According to r2SCAN meta-GGA, Ca₂MgPd₂ in Immm has a bulk modulus of 59 GPa. According to r2SCAN meta-GGA, BaPdSi₃ in I4mm has a bulk modulus of 81 GPa. At the r2SCAN meta-GGA level, Th6PbSnC2 in Fm-3m shows a bulk modulus of 93 GPa. According to r2SCAN meta-GGA, Eu₂PBr in R-3m has a bulk modulus of 34 GPa. According to r2SCAN meta-GGA, CdSnAs₂ in P-4m2 has a bulk modulus of 55 GPa. According to r2SCAN meta-GGA, Nd₃Pd₃Bi₄ in P-4m2 has a bulk modulus of 72 GPa. At the r2SCAN+rVV10 level, Rb₂Tl₈S₅ in C2 shows a bulk modulus of 21 GPa. According to r2SCAN+rVV10, KVMoO6 in P1 has a bulk modulus of 34 GPa.